{"formula": "Fe2 Ni3 Pt3", "sg": "P4mm", "xc": "PET-OMat-S (machine-learned potential)", "shear modulus (Hill average) [GPa]": 90.18, "Young's modulus (Hill average) [GPa]": 222.1, "elastic constant C11 [GPa]": 230.8, "elastic constant C12 [GPa]": 101.2, "elastic constant C13 [GPa]": 97.42, "elastic constant C33 [GPa]": 192.1}
{"formula": "Nb2GeAs", "sg": "P63/mmc", "xc": "MACE-MPA-0 (machine-learned potential)", "remark": "doubtful: it relaxed to a cell whose proportions differ from the given one's by over 8%", "shear modulus (Hill average) [GPa]": 57.81, "Young's modulus (Hill average) [GPa]": 152.5, "elastic constant C11 [GPa]": 189.3, "elastic constant C12 [GPa]": 91.59, "elastic constant C13 [GPa]": 133.4, "elastic constant C33 [GPa]": 181.0}
{"formula": "Si2 Ti1 V1", "sg": "Pmmm", "xc": "PET-OMat-S (machine-learned potential)", "shear modulus (Hill average) [GPa]": 61.14, "Young's modulus (Hill average) [GPa]": 161.0, "Poisson's ratio (Hill average)": 0.317, "longitudinal speed of sound in a polycrystal [km/s]": 6.997, "transverse speed of sound in a polycrystal [km/s]": 3.622, "elastic Debye temperature [K]": 503.2}
{"formula": "CaB6", "sg": "Pm-3m", "xc": "PBEsol", "shear modulus (Hill average) [GPa]": 83.95, "Young's modulus (Hill average) [GPa]": 212.8, "elastic constant C11 [GPa]": 440.6, "elastic constant C12 [GPa]": 8.76, "elastic constant C44 [GPa]": 39.07, "Poisson's ratio (Hill average)": 0.268, "experiment": "Young's modulus 451.11 GPa (293 K)"}
{"formula": "Gd1 Pt1 Sn2", "sg": "P4/mmm", "xc": "MACE-MPA-0 (machine-learned potential)", "shear modulus (Hill average) [GPa]": 30.98, "Young's modulus (Hill average) [GPa]": 82.51, "elastic constant C11 [GPa]": 111.8, "elastic constant C12 [GPa]": 71.01, "elastic constant C13 [GPa]": 65.91, "elastic constant C33 [GPa]": 107.2}
{"formula": "CoCu5", "sg": "P4/mmm", "xc": "MACE-MPA-0 (machine-learned potential)", "shear modulus (Hill average) [GPa]": 52.09, "Young's modulus (Hill average) [GPa]": 138.8, "elastic constant C11 [GPa]": 238.5, "elastic constant C12 [GPa]": 60.82, "elastic constant C13 [GPa]": 115.6, "elastic constant C33 [GPa]": 180.5}
{"formula": "As4 Cd1 In4 Se1", "sg": "R3m", "xc": "MACE-MPA-0 (machine-learned potential)", "shear modulus (Hill average) [GPa]": 18.72, "Young's modulus (Hill average) [GPa]": 49.91, "elastic constant C11 [GPa]": 80.23, "elastic constant C12 [GPa]": 36.40, "elastic constant C13 [GPa]": 31.47, "elastic constant C33 [GPa]": 90.02}
{"formula": "elpasolite Cs2LiLaCl6", "xc": "PBE", "shear modulus (Hill average) [GPa]": 7.79, "Young's modulus (Hill average) [GPa]": 20.45, "elastic constant C11 [GPa]": 25.67, "elastic constant C12 [GPa]": 14.40, "elastic constant C44 [GPa]": 9.68}